First-principles data

Within HSE06 on r2SCAN geometries, an O atom (bonded to 1 Ga and 3 Zn; 3.53 Å from the defect) at interstitial H (charge -1; as a hydroxyl; nearest metals Zn at 2.2 Å, Ga at 2.3 Å, Zn at 2.5 Å, Zn at 2.6 Å and Zn at 2.7 Å) in amorphous Ga-Zn oxide (Ga:Zn = 1:5) (remark: such values missed their lab check; a learned potential made the glass; metals trap two of the electrons, and in HSE06 such forms are almost never as stable as charge +1; includes a lasting rearrangement of the glass) is found to have a quadrupole coupling C_Q of ¹⁷O of -3.02 MHz.
The point defect Ag_C in W2C (P-31m) (lowest-energy inequivalent site, rich limits bounded by the elemental phases or spontaneous vacancy formation, competing compounds not considered) was studied in optB86b-vdW on r2SCAN geometries (remark: not checked against measurements), where its solution energy (W-rich, Ag from bulk Ag) equals 5.86 eV and its solution energy (C-rich, Ag from bulk Ag) equals 6.02 eV.
Within ωB97M-V//ωB97X-D3(BJ), gaseous GeH2(OH)2 (name: dihydroxygermane) is found to have a change in the cation's energy on relaxing from the neutral's geometry of -0.78 eV.
rutile-type TiO2 ((110) film clamped to the lattice of MoO2, space group Imma, the ideal rutile cell's axes a ≤ b, single domain at 0 K and fixed strain) was studied in DFT (PBEsol) (remark: the same calculation in r2SCAN+rVV10 missed its lab check; undoped rutile TiO2 comes out much too soft), where its permittivity between fields of ±1 MV/cm (normal to the film) equals 80.7, its polarization induced by 1 MV/cm (normal to the film) equals 7.06 μC/cm² and its energy density stored at 1 MV/cm (normal to the film) equals 3.46 J/cm³.